DFT results

crystal	system	functional	remark	result
the reaction Ru(cyclo[CCHCHCHCH])(C2H5)(CO)2* → Ru(C2H5)(CO)2* + cyclo[CCHCHCHCH]* on Ru(0001)	-	harmonic transition-state theory on r2SCAN+rVV10//rev-vdW-DF2	the same calculation in rev-vdW-DF2 missed its lab check on barriers; a ligand is bound by another atom than usual	log10(kf/s⁻¹) at 200 °C 0.7; log10(kf/s⁻¹) at 300 °C 2.8; log10(kf/s⁻¹) at 400 °C 4.3
the reaction CH2CH(C)O* → CHCH(C)O* + H* on Mo(111)	-	harmonic transition-state theory on RPBE//rev-vdW-DF2	-	log10(kf/s⁻¹) at 200 °C 6.9; log10(kf/s⁻¹) at 300 °C 7.9; log10(kf/s⁻¹) at 400 °C 8.6; common logarithm of the rate constant of the back reaction in s⁻¹ per site, at 300 °C and unit coverages 3.5
the reaction SiClI3* → SiClI2* + I* on Si-terminated C54-TiSi2(111)	-	harmonic transition-state theory on r2SCAN+rVV10//rev-vdW-DF2	the same calculation in rev-vdW-DF2 missed its lab check on barriers	log10(kf/s⁻¹) at 200 °C 10.3; log10(kf/s⁻¹) at 300 °C 10.7; log10(kf/s⁻¹) at 400 °C 11.1; common logarithm of the rate constant of the back reaction in s⁻¹ per site, at 300 °C and unit coverages 0.2; log10 of the reaction probability per incident gas molecule at 300 °C -1.1
elementary step CCHCHC(C)CHC* + * → CCHCHCCHC* + C* on Rh(111)	-	harmonic transition-state theory on rev-vdW-DF2	this method missed its lab check on barriers; the saddle has no imaginary mode on a rigid slab; the barrier may be too low, as DFT didn't follow the whole path	log10(kf/s⁻¹) at 200 °C 0.7; log10(kf/s⁻¹) at 300 °C 2.9; log10(kf/s⁻¹) at 400 °C 4.4; common logarithm of the rate constant of the back reaction in s⁻¹ per site, at 300 °C and unit coverages 4.1
CH3C(O)CHCCH* → CH2C(O)CHCCH* + H* on Al/Ir-terminated IrAl(110)	-	harmonic transition-state theory on rev-vdW-DF2	this method missed its lab check on barriers	log10(kf/s⁻¹) at 200 °C 3.9; log10(kf/s⁻¹) at 300 °C 5.4; log10(kf/s⁻¹) at 400 °C 6.4; common logarithm of the rate constant of the back reaction in s⁻¹ per site, at 300 °C and unit coverages 3.7
H2O(ads) → OH(ads) + H(ads) on Ir(111) at an O precoverage of 9.7 nm⁻²	1.03 nm² of surface per periodic cell	harmonic transition-state theory on RPBE//rev-vdW-DF2	the layer rearranges into a higher form than its reference, and a lower one may exist; the search may have missed a lower arrangement of the layer; the reactant is unbound in this method, so this means little	log10(kf/s⁻¹) at 200 °C -0.4; log10(kf/s⁻¹) at 300 °C 1.8; log10(kf/s⁻¹) at 400 °C 3.4
surface reaction MoO2(NH)Cl2(ads) + H(ads) → MoO2(NH)Cl(ads) + HCl(ads) on Mo/N-terminated β-Mo2N(001)	-	harmonic transition-state theory on r2SCAN+rVV10//rev-vdW-DF2	the same calculation in rev-vdW-DF2 missed its lab check on barriers; only an estimate, as no saddle converged	log10 of the forward rate constant in s⁻¹ at 200 °C, per site at unit coverages -8.6; log10 of the forward rate constant in s⁻¹ at 300 °C, per site at unit coverages -4.7; log10 of the forward rate constant in s⁻¹ at 400 °C, per site at unit coverages -2.0
CH2CH* → C2H2* + H* on the Mo/Si-terminated (110) surface of tetragonal MoSi2	-	harmonic transition-state theory on rev-vdW-DF2	this method missed its lab check on barriers	log10(kf/s⁻¹) at 200 °C 10.9; log10(kf/s⁻¹) at 300 °C 11.2; log10(kf/s⁻¹) at 400 °C 11.5; common logarithm of the rate constant of the back reaction in s⁻¹ per site, at 300 °C and unit coverages 6.4
the reaction CHNCH* → HCN* + CH* on Al/Co-terminated CoAl(110)	-	harmonic transition-state theory on r2SCAN+rVV10//rev-vdW-DF2	the same calculation in rev-vdW-DF2 missed its lab check on barriers; the energy of spin polarization is rev-vdW-DF2's; the slab's lower magnetic state isn't used	log10(kf/s⁻¹) at 200 °C 9.2; log10(kf/s⁻¹) at 300 °C 10.0; log10(kf/s⁻¹) at 400 °C 10.5; common logarithm of the rate constant of the back reaction in s⁻¹ per site, at 300 °C and unit coverages -4.9